DFT results

α-cristobalite SiO2(101) with 4.9 single silanols per nm², band of the Si-O stretch of OH bonded to Si (mixed with the bend of OH bonded to Si; motion of the slab's own bonds; the higher in wavenumber of 2 such; 5 modes per cell) at the reacting site before the step B-O-H* + HfCl4 → B-O-HfCl3* + HCl (earlier: BCl3 binds at O-H and loses Cl as HCl, then H2O replaces the grafted group's Cl with OH, releasing HCl (twice)), 1.6 nm² cell | DFT-PBEsol (remark: not checked against measurements; rough, from few k-points) | IR band intensity per simulation cell (sum over both field directions parallel to the surface) 440 km/mol
Si(110) surface with all other sites capped by H, band of the wag of SiH2 bonded to C and Ge (mixed with the rock of CH3 bonded to Si; Si-C stretch of CH3 bonded to Si; one mode per cell) at the reacting site after the step SiH3CH3(g) → SiH2CH3* + H* (at two bonded surface atoms (bare Ge and bare Ge)), cell area 1.3 nm² | r2SCAN+rVV10 (remark: not checked against measurements; the product may have lower forms) | infrared intensity per cell for polarization perpendicular to the surface 4.4 km/mol